| Formula | System | Functional | Remark | Log10 of the rate of crossing the barrier in s⁻¹ (from the gas at 1 Torr, per free site, 400 °C) | Log10 of the rate of crossing the barrier in s⁻¹ (from the gas at 1 Torr, per free site, 550 °C) | Log10 of the rate of crossing the barrier in s⁻¹ (from the gas at 1 Torr, per free site, 700 °C) | Log10 of the rate constant of crossing the barrier in s⁻¹ (from the adsorbed state, 400 °C) | Log10 of the rate constant of crossing the barrier in s⁻¹ (from the adsorbed state, 550 °C) | Log10 of the rate constant of crossing the barrier in s⁻¹ (from the adsorbed state, 700 °C) |
|---|---|---|---|---|---|---|---|---|---|
| clean GaP(110) | reaction H2O(g) → OH* + H* (dissociative adsorption; OH goes to the Ga atom and H to the P atom) at two bonded surface atoms (bare Ga and bare P), 1.25 nm² cell | transition-state theory on r2SCAN+rVV10 | this method missed its lab check on barriers | -0.3 | 0.3 | 0.7 | 2.8 | 4.7 | 6.0 |